Q: What does r2SCAN on HSE06 geometries give for Pt on Ga's site in wurtzite GaN (P63mc) (charge +1, spin 1, about Cs symmetry, nucleus: Ga with 4 N at 1.93 to 1.99 Å, 3.24 Å from the atom with the most spin, mean of 2 alike) (remark: the ground state is unsure; the isotropic part lacks core polarization; in a test radical the isotropic part was over 25% off the all-electron value)?
A: The A_iso(⁶⁹Ga) is 14.9 MHz and the Ga-69 dipolar hyperfine constant A_dip (A∥ = A_iso + 2A_dip) is 2.14 MHz.